Simulation summary

| crystal | system | method | remark | result |
|---|---|---|---|---|
| W (110), bare | reaction Hf(OtBu)4 → C16H35HfO4* + H* (by C-H scission; Hf(OtBu)4 = tetrakis(tert-butoxo)hafnium) at a full inhibitor layer of acetic acid (bound by AcOH → C2H3O2* + ½ H2; 7.4 per nm²), less one molecule per cell,, supercell area of 1.48 nm² | r2SCAN+rVV10 | - | QTAIM charge of the reacting W atom at the transition state 0.35 e; QTAIM charge of the reacting C atom at the transition state -0.23 e; QTAIM charge of the reacting H atom at the transition state -0.26 e |
| amorphous WO3, OH coverage 4.1 nm⁻² (native WOx model) | reaction aniline → NHPh* + H* (by N-H scission), supercell area of 1.46 nm² | r2SCAN+rVV10 | one patch of a glass that a learned potential made | QTAIM charge of the reacting W atom at the transition state 2.96 e; QTAIM charge of the reacting O atom at the transition state -1.23 e; QTAIM charge of the reacting N atom at the transition state -1.28 e; QTAIM charge of the reacting H atom at the transition state 0.58 e |
| amorphous HfO2 film surface with an areal OH density of 6.7/nm² | reaction O-H* + WCl5 → O-WCl4* + HCl, supercell area of 1.19 nm² | r2SCAN+rVV10 | one patch of a glass that a learned potential made; other bonds change too; the saddle may be that of another motion | QTAIM charge of the reacting W atom at the transition state 2.39 e; QTAIM charge of the reacting Cl atom at the transition state -0.34 e |